Simulation summary

optB88-vdW//rev-vdW-DF2 run on the reaction RuF4* → RuF3* + F* on Al-terminated RuAl(100) precovered with 7.4 C per nm², 1.07 nm² cell (remark: the same calculation in rev-vdW-DF2 missed its lab check on clean surfaces' barriers; the surface itself rearranges; the layer rearranges into a lower form than its reference; the layer has a lower arrangement that the search missed; counts from the reactant's rearranged layer; the search may have missed a lower arrangement of the layer; further bonds break past the saddle) finished: E_a from the adsorbed reactant = 0.33 eV
HSE06 run on tetragonal ordered Ga0.5Al0.5Sb (P-4m2), sulfur-for-antimony substitution, ordered alloy (remark: this method missed its lab check) finished: highest stable charge q = 1 e, lowest value of q among the stable charge states = 0.00 e
r2SCAN+rVV10//rev-vdW-DF2 run on reaction Co(tmeda)Cl2* → Co(CH3N(CH2)CH2CH2N(CH3)CH3)Cl2* + H* on Si-terminated CoSi2(111) precovered with 6.1 I per nm², 1.49 nm² cell, tmeda: tetramethylethylenediamine (remark: the same calculation in rev-vdW-DF2 missed its lab check on clean surfaces' barriers; the layer rearranges into a higher form than its reference, and a lower one may exist; the search may have missed a lower arrangement of the layer; the barrier may be too low, as DFT didn't follow the whole path; the clean surface was searched harder than the layer; it binds differently on the clean surface) finished: TS energy shift, covered minus clean surface, gas-referenced = 1.50 eV
harmonic transition-state theory on rev-vdW-DF2 run on formation of Al(CH3CH(CH2)CH3)3* and Cl* from Al(CH3CH(CH2)CH3)3Cl* on the NiAl(100) slab terminated by Al atoms (remark: this method missed its lab check on barriers; no saddle was found on the path) finished: log10 of the forward rate coefficient in s⁻¹ at 200 °C = 8.7, log10 of the forward rate coefficient in s⁻¹ at 300 °C = 9.7, log10 of the forward rate coefficient in s⁻¹ at 400 °C = 10.5, log10 of the reverse rate constant in s⁻¹ at 300 °C, per site at unit coverages = 6.7
DD-PBE0 on HSE06 geometries run on rutile SnO2, cobalt-for-tin substitution, charge 0, spin 1/2, about D2h symmetry finished: total cobalt spin population = 1.15 electrons, total oxygen spin population = -0.15 electrons, total tin spin population = 0.01 electrons
HSE06 run on V_O with added N near the a-HfO2/a-In2O3 interface, a-HfO2 side of interface 1, d = 5.4 Å (remark: one site in one model; a metastable level; the defect moves or rebonds away from this site; includes a wider rearrangement of the stack; this method missed its lab check) finished: thermodynamic charge-state transition energy (+2/+1) measured from the valence band top of amorphous In2O3 = 1.55 eV
r2SCAN ΔSCF run on zinc-blende AlAs (F-43m), vacancy of As next to interstitial H, charge -2, atom: As with 4 Al at 2.44 to 2.91 Å, 2.2 Å from the defect (remark: such values missed their lab check; one k-point can split like atoms by about 0.3 eV) finished: As 3d core-level binding energy shift from the defect-free crystal = -1.05 eV, initial-state term of ΔE_B(As 3d) (defective minus perfect crystal) = -0.91 eV, final-state contribution to the As 3d core-level shift relative to the perfect crystal = -0.14 eV
HSE06 run on a Si dangling bond (backed by two N and one O) with As in place of the Si near the interface of Si4O5N2 on Si(001), 1.9 Å into the amorphous Si4O5N2 from interface 1 (remark: one site in one model; not checked against measurements) finished: passivation reaction energy (negative if exothermic) exchanging atoms with grey As and Si (Fermi level at mid-gap of Si) = 1.87 eV
rev-vdW-DF2 run on bare tetragonal SrTiO3(001), SrO-ended, ordered monolayer of the amine C18H39N (R-NH2 → RNH2*, R = octadecyl), 4.95 molecules per nm², 3 per cell finished: no. of gauche bonds in tails = 0 per cell, mean number of adsorbate–substrate bonds = 1 per molecule, average length of the bonds between the molecule's nitrogen and surface strontium = 2.74 Å
r2SCAN ΔSCF run on InP, cadmium-for-indium substitution adjacent to a silicon-for-indium substitution, charge 0, atom: Si with 4 P at 2.26 to 2.30 Å, part of the defect (remark: such values missed their lab check; one k-point can split like atoms by about 0.3 eV; the frozen core may make Si's shifts 10 to 20% too large) finished: Si 2p core-level shift with respect to Si_In in the +1 charge state = -0.30 eV, Si 2p initial-state CLS vs. Si_In (q = +1) = -0.31 eV, Si 2p XPS shift due to final-state effects (referenced to silicon substituting for indium in the +1 charge state) = 0.01 eV
r2SCAN ΔSCF on r2SCAN+rVV10 geometries run on (OH + H)/Ge(100)-(2×1) (one pair per dimer, all OH on one side of the row), O atom (in C4H10AlO; bonded to C and Al) of the adsorbed product of the step O-H* + AlMe2(OiPr) → O-AlMe(OiPr)* + CH4, coverage 0.78 × 10¹⁴ cm⁻² (remark: not checked against measurements; the product may have lower forms) finished: O 1s BE shift (ref. O bound to C and Al in DMAI vapor) = -1.73 eV, initial-state part of the O 1s shift (relative to O bonded to C and Al in gaseous AlMe2(OiPr)) = -0.27 eV, final-state (screening) part of the O 1s shift (relative to O bonded to C and Al in gaseous AlMe2(OiPr)) = -1.46 eV
RPBE//rev-vdW-DF2 run on OH-covered Al/Cu-terminated θ-CuAl2(101) surface, A = 1.41 nm² (remark: not checked against measurements) finished: mean formation energy per adsorbate at 0.7 per nm², against H2O(g) and H2(g) = -0.86 eV
r2SCAN run on Cl diffusion along the coincidence interface of Ir(111) with Si-terminated 3C-SiC(111), matched at 4:3 surface cells, rotated by 30°, SiC strained by 1.9% and 1.9% (remark: this method missed its lab check; an idealized interface) finished: energy difference between substitutional Cl and the most stable state of Cl there = 0.56 eV, ΔE(Cl_Ir–V_Ir) vs. the lowest-energy Cl configuration there = 0.00 eV
harmonic transition-state theory on r2SCAN+rVV10//rev-vdW-DF2 run on dissociation of adsorbed Al(CH3)2Cl into adsorbed Al(CH3)2 and Cl on the Br-covered, Al-terminated Al3Ta(110) surface (7.2 Br nm⁻²), A = 1.4 nm² (remark: the same calculation in rev-vdW-DF2 missed its lab check on clean surfaces' barriers; the layer has a lower arrangement that the search missed; the surface itself rearranges; counts from the reactant's rearranged layer; may include a further rebuilding of the surface; any barrier to entering the layer is left out; may be too fast, as any rise to the separated fragments isn't counted) finished: log10 of the reactive uptake coefficient at 300 °C, excluding site blocking by the layer = -5.9
r2SCAN run on monoclinic HfO2, fluorine-for-oxygen substitution adjacent to a titanium-for-hafnium substitution, O site type: 3 × Hf at mean 2.08 Å, spin polarization 1 μB at q = 0 and 2 μB at q = -1 (remark: this method missed its lab check) finished: transition level ε(0/−1) measured from the VBM = 4.11 eV, transition level ε(0/−1) measured down from the CBM = 0.47 eV
HSE06 on r2SCAN+rVV10 geometries run on polar orthorhombic (Pca21) ZrO2 with Be on 3.12% of the cation sites and compensating vacancies on 1.56% of the O sites, (111) film at +2% biaxial strain, one quasi-random Zr31BeO63 cell, uniform polarization reversal with oxygen crossing the cation planes, through Pbcm finished: calculated VBM–CBM gap (at the transition state) = 4.67 eV
r2SCAN ΔSCF on r2SCAN+rVV10 geometries run on Ru(0001) surface with a 1/4 ML p(2×2) oxygen adlayer in hcp hollow sites, C atom (bonded to 3 C) of intact adsorbed Pt(MeCp)Me3, coverage 0.99 × 10¹⁴ cm⁻² (remark: not checked against measurements; partly dissociated, with a bond stretched by over 18%) finished: initial-state part of the C 1s shift (relative to C bonded to 3 C and Pt in gaseous Pt(MeCp)Me3, after adding the adsorbate-free surface's work function) = 0.48 eV, final-state (screening) part of the C 1s shift (relative to C bonded to 3 C and Pt in gaseous Pt(MeCp)Me3, after adding the adsorbate-free surface's work function) = -2.28 eV
RPBE run on an O vacancy near the interface of amorphous La2O3 on amorphous SiO2, 0.3 Å into the amorphous SiO2 from interface 1, total charge 0, reaction: the O vacancy + H2 → 2 H on its cations (remark: one path at one site in one model; the H2 is bound to the site; the start is hardly a minimum; not checked against measurements) finished: formation energy of the initial state from the neutral site and gas-phase H2 = 0.75 eV
ωB97X-D3(BJ) run on gas-phase protolysis MoHCp(CO)3 + HI → MoHI(CO)3 + CpH finished: 298 K reaction entropy at 1 bar = 47.5 J/(mol K), zero-point energy difference (products minus reactants) = 7.8 kJ/mol
DD-PBE0 on HSE06 geometries run on hexagonal La2O3 (P-3m1), Co on La's site, charge +2, spin 3, about Cs symmetry, nucleus: O with 1 Co at 1.79 Å and 3 La at 2.61 to 2.77 Å, 1.79 Å from the atom with the most spin (remark: a lower, rearranged state exists) finished: ¹⁷O A_iso = -11.2 MHz, anisotropic ¹⁷O hyperfine coupling constant b (A∥ = a + 2b) = 1.85 MHz, ¹⁷O quadrupolar coupling constant C_Q = 2.19 MHz, Voronoi atomic spin population ρ = 0.454 electrons
r2SCAN+rVV10 run on polar orthorhombic (Pca21) ZrO2 with La on 6.25% of the cation sites and Cl on 3.12% of the anion sites, stress-free, one quasi-random Zr30La2O62Cl2 cell, uniform polarization reversal with oxygen crossing the cation planes, through Pbcm (remark: not checked against measurements) finished: polarisation switching barrier = 106.9 meV per formula unit, end-point energy difference of the switching path (final minus initial) at fixed dopant arrangement = 26.5 meV per formula unit, spontaneous polarization P_s (half the switched charge along c) = 61.5 μC/cm²
r2SCAN+rVV10 run on Mo(CO)6 adsorbed on GaN(0001) with OH on 3/4 of the top Ga atoms and H2O on the remaining 1/4, adsorbed without dissociation, 0.95/nm² (remark: the slab has an unscreened polarization field; the surface is metastable, as it has a lower form) finished: d_min(O_ads···H_surf), nonbonded = 2.46 Å
r2SCAN run on amorphous Ga2O3 (a-Ga2O3), O atom (bonded to 2 Ga; 3.98 Å from the defect) at an O vacancy with one H 3.0 Å away (charge -1; as H on metal; the missing O was bonded to 3 Ga; the metals nearest to the vacant site are Ga at 1.5 Å, Ga at 1.8 Å, Ga at 2.3 Å, Ga at 3.2 Å and Ga at 3.5 Å) (remark: such values missed their lab check; a learned potential made the glass; metals trap two of the electrons) finished: ¹⁷O C_Q = -6.64 MHz, asymmetry η_Q of the quadrupole coupling tensor = 0.34
RPBE run on single Sn atom adsorbed on Pt(100) (remark: the same calculation in r2SCAN+rVV10 missed its lab check on metal adatoms) finished: adatom binding energy relative to the free atom (negative = bound) = -5.100 eV